At the DFT-r2SCAN level, ScZrAl₂ [#38] shows a crystal density of 3.99 g cm⁻³, a ΔE vs. competing phases of 52 meV per atom, a cohesive energy of the solid of 4.68 eV atom⁻¹ and a DOS at EF of 0.71 per eV per atom.
According to DFT-r2SCAN, zircon scandium orthovanadate has a crystal density of 3.78 g cm⁻³, a ΔE vs. competing phases of -55 meV per atom and a cohesive energy of the solid of 6.47 eV atom⁻¹. In the lab, ScVO4 (I41/amd) shows a density of 3600 kg/m³.
According to DFT-r2SCAN, RbNaV₂O₆ [#2] has a crystal density of 3.14 g cm⁻³, a ΔE vs. competing phases of 22 meV per atom and a cohesive energy of the solid of 5.32 eV atom⁻¹.
According to r2SCAN+U, FeP2O6 [C2/c] has a crystal density of 3.37 g cm⁻³ and a ΔE vs. competing phases of -35 meV per atom.
At the DFT-PBEsol level, NaLi2YP2 [P-3m1] shows a crystal density of 3.02 g cm⁻³.
According to r2SCAN+D4, germanium(IV) chloride [#14] has a crystal density of 2.43 g cm⁻³ and a ΔE vs. competing phases of -339 meV per atom.
At the DFT-PBE level, Ba₄Bi₂S [#14] shows a crystal density of 5.24 g cm⁻³ and a cohesive energy of the solid of 3.48 eV atom⁻¹.
According to DFT-r2SCAN, LuOs2B2 [Fddd] has a crystal density of 13.50 g cm⁻³, a ΔE vs. competing phases of 45 meV per atom, a cohesive energy of the solid of 7.09 eV atom⁻¹ and a DOS at EF of 0.28 per eV per atom.
According to DFT-r2SCAN, TlGaF₆ [#148] has a crystal density of 6.05 g cm⁻³, a ΔE vs. competing phases of 14 meV per atom and a cohesive energy of the solid of 3.71 eV atom⁻¹.
According to r2SCAN+rVV10, copper indium selenophosphate [#163] has a crystal density of 5.07 g cm⁻³, a ΔE vs. competing phases of 13 meV per atom and a cohesive energy of the solid of 3.30 eV atom⁻¹.
According to DFT-r2SCAN, Li₂BaSi [#59] has a crystal density of 3.01 g cm⁻³, a ΔE vs. competing phases of -24 meV per atom, a cohesive energy of the solid of 2.81 eV atom⁻¹ and a DOS at EF of 0.08 per eV per atom. In the lab, it shows a density of 2.95 g/cm³ (experimental).
At the DFT-r2SCAN level, Ni₅Be₃ [#123] shows a crystal density of 7.20 g cm⁻³, a cohesive energy of the solid of 4.61 eV atom⁻¹ and a DOS at EF of 0.46 per eV per atom.
At the DFT-r2SCAN level, Mn₃Rh [#71] shows a crystal density of 7.93 g cm⁻³, a ΔE vs. competing phases of 17 meV per atom, a cohesive energy of the solid of 4.10 eV atom⁻¹ and a DOS at EF of 0.54 per eV per atom.
According to r2SCAN+rVV10, MgMnS₂ [#44] has a crystal density of 3.44 g cm⁻³, a ΔE vs. competing phases of 34 meV per atom and a cohesive energy of the solid of 4.23 eV atom⁻¹.
According to DFT-PBE, BeMnO₃ [#167] has a crystal density of 4.42 g cm⁻³ and a cohesive energy of the solid of 5.37 eV atom⁻¹.
At the DFT-r2SCAN level, Cs₂YAlF₆ [#225] shows a crystal density of 3.95 g cm⁻³, a ΔE vs. competing phases of 358 meV per atom and a cohesive energy of the solid of 4.61 eV atom⁻¹.
According to DFT-r2SCAN, LaMgFeH5 [Imm2] has a crystal density of 4.48 g cm⁻³, a ΔE vs. competing phases of 84 meV per atom and a cohesive energy of the solid of 3.13 eV atom⁻¹.
According to DFT-r2SCAN, gallium orthotantalate [#109] has a crystal density of 8.03 g cm⁻³, a ΔE vs. competing phases of 40 meV per atom and a cohesive energy of the solid of 6.34 eV atom⁻¹.
At the DFT-r2SCAN level, BiMn6O8(PO4) [F-43m] shows a crystal density of 5.60 g cm⁻³, a ΔE vs. competing phases of 36 meV per atom, a cohesive energy of the solid of 5.01 eV atom⁻¹ and a DOS at EF of 0.24 per eV per atom.
According to DFT-PBEsol, Ni₄IrTe₄ [#225] has a crystal density of 8.61 g cm⁻³ and a DOS at EF of 1.12 per eV per atom.
At the DFT-r2SCAN level, TlCu2InS4 [I-4] shows a crystal density of 5.48 g cm⁻³, a cohesive energy of the solid of 3.49 eV atom⁻¹ and a DOS at EF of 0.008 per eV per atom.
According to rev-vdW-DF2, rock-salt CaS [Fm-3m] has a crystal density of 2.64 g cm⁻³. As measured, it has a density of 2.59 g/cm³ (oldhamite, cubic).
According to r2SCAN+rVV10, BaAu₂SiS₄ [#23] has a crystal density of 5.95 g cm⁻³, a ΔE vs. competing phases of 28 meV per atom and a cohesive energy of the solid of 4.35 eV atom⁻¹.
At the r2SCAN+U level, manganese monoxide [#38] shows a crystal density of 4.54 g cm⁻³ and a ΔE vs. competing phases of 55 meV per atom. In the lab, MnO (Fm-3m) shows a density of 5.4 g/cm³ (given as specific gravity).
At the DFT-PBEsol level, Y₃Al₂C₃N [#160] shows a crystal density of 4.95 g cm⁻³ and a DOS at EF of 0.21 per eV per atom.
At the r2SCAN+U level, Mn3Br5 [P21/m] shows a crystal density of 4.06 g cm⁻³ and a ΔE vs. competing phases of 84 meV per atom.
According to DFT-r2SCAN, Nb5AuBeAl [Fmmm] has a crystal density of 8.71 g cm⁻³, a cohesive energy of the solid of 5.56 eV atom⁻¹ and a DOS at EF of 0.83 per eV per atom.
At the DFT-r2SCAN level, Cs₂Zn₃N₂S [#11] shows a crystal density of 4.07 g cm⁻³, a ΔE vs. competing phases of 65 meV per atom and a cohesive energy of the solid of 2.71 eV atom⁻¹.
According to r2SCAN+rVV10, Eu₄Cl₇F [#31] has a crystal density of 5.25 g cm⁻³, a ΔE vs. competing phases of 32 meV per atom and a cohesive energy of the solid of 4.63 eV atom⁻¹.
At the DFT-PBE level, half-Heusler TiPdSb shows a crystal density of 7.52 g cm⁻³, a ΔE vs. competing phases of 49 meV per atom, a cohesive energy of the solid of 4.38 eV atom⁻¹ and a DOS at EF of 1.75 per eV per atom.
According to DFT-r2SCAN, Ba₄MnO₅ [#59] has a crystal density of 5.93 g cm⁻³, a ΔE vs. competing phases of 31 meV per atom and a cohesive energy of the solid of 5.16 eV atom⁻¹.
According to r2SCAN+rVV10, RbGeBr3 [Imma] has a crystal density of 4.10 g cm⁻³, a ΔE vs. competing phases of 22 meV per atom and a cohesive energy of the solid of 3.03 eV atom⁻¹.